AlN (wurtzite), Be content 16.7% and Ge content 16.7% of cation sites, zero stress, one Al<sub>32</sub>Be<sub>8</sub>Ge<sub>8</sub>N<sub>48</sub> special quasirandom structure (SQS)
functional: LDA
ε<sub>⊥</sub>^S (static, E ⊥ c): 8.97
ε<sub>∥</sub>(0) for E ∥ c at fixed strain: 10.32

AlN (wurtzite), Mg content 25% and Si content 25% of cation sites, zero stress, one Al<sub>24</sub>Mg<sub>12</sub>Si<sub>12</sub>N<sub>48</sub> special quasirandom structure (SQS)
functional: r2SCAN+rVV10
ε<sub>⊥</sub>^S (static, E ⊥ c): 8.25
ε<sub>∥</sub>(0) for E ∥ c at fixed strain: 9.44

GaN (wurtzite), Zn content 6.25% and W content 2.08% of cation sites, zero stress, one Ga<sub>44</sub>Zn<sub>3</sub>WN<sub>48</sub> special quasirandom structure (SQS)
functional: r2SCAN
remark: not checked against measurements
ε<sub>⊥</sub>^S (static, E ⊥ c): 10.16
ε<sub>∥</sub>(0) for E ∥ c at fixed strain: 11.64

wurtzite Al<sub>0.75</sub>Sc<sub>0.25</sub>N containing 8.33 at.% boron relative to total cations, zero stress, one Al<sub>32</sub>Sc<sub>12</sub>B<sub>4</sub>N<sub>48</sub> special quasirandom structure (SQS)
functional: r2SCAN+rVV10
ε<sub>⊥</sub>^S (static, E ⊥ c): 9.71
ε<sub>∥</sub>(0) for E ∥ c at fixed strain: 12.14